First-principles data

DFT (r2SCAN) run on AlGa5PAs5 (Cm, monoclinic), neutral As vacancy (VAs) (site 4 of 5), 36-atom cell, from the pure elements finished: formation enthalpy = 3.84 eV
DFT (PBEsol) run on Sc6ZnSe5 (C2/m), neutral Sc vacancy (site 2 of 2), 36-atom cell, from the pure elements finished: formation enthalpy = 1.75 eV
rev-vdW-DF2 run on Ta2Hf2SSe7 (P3m1, trigonal), neutral Hf vacancy (VHf) (site 1 of 2), 36-atom cell, from the pure elements (remark: doubtful: it includes the strain energy of another functional's geometry) finished: formation enthalpy = 6.49 eV
PET-OMat-S (machine-learned potential) run on InRh4Hf3 (R-3m, rhombohedral), neutral Hf on the Rh site (HfRh) (8-fold site), 32-atom cell, from the pure elements finished: formation enthalpy = 2.47 eV
DFT (r2SCAN) run on CeNiB4 (I4/mmm), neutral Ni-on-B antisite (3-fold site), 24-atom cell, from the pure elements finished: formation enthalpy = 1.69 eV
DFT (r2SCAN) run on CaSb2S4 (P1, triclinic), neutral S vacancy (VS) (site 5 of 8), 28-atom cell, from the pure elements (remark: doubtful: it includes the strain energy of another functional's geometry) finished: formation enthalpy = 0.87 eV
N12 run on SnZr2 (I4/mcm, tetragonal), neutral B at an interstitial site (B_i), 24-atom cell, Zr-rich (remark: doubtful: it includes the strain energy of another functional's geometry) finished: formation enthalpy = 0.62 eV
vdW-DF2 run on Al3In2Sc3N8 (P2/m, monoclinic), neutral In vacancy (VIn) (site 2 of 2), 32-atom cell, from the pure elements (remark: doubtful: it includes the strain energy of another functional's geometry) finished: formation enthalpy = 2.21 eV
DFT (PBEsol) run on Co3RuGe3Si (R3, rhombohedral), neutral Ru on the Ge site (RuGe), 32-atom cell, from the pure elements finished: formation enthalpy = 1.79 eV
r2SCAN+SOC run on Rh4Zn2SnSi (P4/mmm), neutral C interstitial, 32-atom cell, from the pure elements finished: formation enthalpy = 2.30 eV
DFT (PBEsol) run on In3La12Mg (P4/mmm, tetragonal), neutral La vacancy (VLa) (site 4 of 5), 32-atom cell, from the pure elements finished: formation enthalpy = 1.44 eV
vdW-DF3-opt2 run on Al2RuHf6 (P-62m, hexagonal), neutral Al vacancy (VAl), 27-atom cell, from the pure elements (remark: doubtful: it includes the strain energy of another functional's geometry) finished: formation enthalpy = 2.98 eV
PET-MAD-S 1.6 (machine-learned potential) run on HgFr2F6 (Fm-3m, cubic), neutral Fr vacancy (VFr), 36-atom cell, from the pure elements finished: formation enthalpy = 7.60 eV
PET-MAD-S 1.6 (machine-learned potential) run on Mo2Ta2S3Se5 (P3m1, trigonal), neutral S on the Se site (SSe) (site 1 of 5), 48-atom cell, from the pure elements (remark: doubtful: it includes the strain energy of another functional's geometry) finished: formation enthalpy = -0.38 eV
r2SCAN+rVV10 run on Ni3Pt3Fe2 (Pmmm, orthorhombic), neutral Pt on the Fe site (PtFe), 32-atom cell, from the pure elements (remark: doubtful: it includes the strain energy of another functional's geometry) finished: formation enthalpy = 0.81 eV
SevenNet-0 (machine-learned potential) run on AuVHf2C (P4/mmm, tetragonal), neutral Au on the vanadium site (Au_V), 30-atom cell, from the pure elements finished: formation enthalpy = 0.55 eV
hybrid DFT (HSE06) run on In3YTe4 (R-3m, rhombohedral), neutral Y vacancy (VY), 32-atom cell, from the pure elements (remark: doubtful: it includes the strain energy of another functional's geometry) finished: formation enthalpy = 3.95 eV
r2SCAN+rVV10 run on Co4Fe3Si (I4/mmm, tetragonal), neutral Si vacancy (VSi), 32-atom cell, from the pure elements (remark: doubtful: it includes the strain energy of another functional's geometry) finished: formation enthalpy = 3.33 eV
DFT (PBEsol) run on V2Ti5HfN4 (Pm, monoclinic), neutral N self-interstitial (N_i), 36-atom cell, from the pure elements finished: formation enthalpy = -2.80 eV
hybrid DFT (HSE06) run on AgPdPt2Sc4 (R-3m, rhombohedral), neutral Sc on the Ag site (ScAg), 32-atom cell, from the pure elements (remark: doubtful: it includes the strain energy of another functional's geometry) finished: formation enthalpy = 1.29 eV
PET-OMat-S+D3(BJ) (machine-learned potential) run on Ga2Sc2GeO8 (C2/m, monoclinic), neutral Sc on the Ga site (ScGa), 26-atom cell, from the pure elements finished: formation enthalpy = -4.07 eV
DFT (r2SCAN) run on Sn4TeS7, neutral S vacancy (site 3 of 3) in a sheet, 36-atom cell, from the pure elements finished: formation enthalpy = 2.64 eV
DFT (PBEsol) run on Cu2HfSc3 (P4/mmm, tetragonal), neutral Sc vacancy (VSc) (8-fold site), 24-atom cell, from the pure elements (remark: doubtful) finished: formation enthalpy = 2.52 eV
DFT-LDA run on ZnHgSTe (P3m1, trigonal), neutral Zn vacancy (VZn) (site 1 of 3), 36-atom cell, from the pure elements (remark: doubtful: it includes the strain energy of another functional's geometry) finished: formation enthalpy = 2.32 eV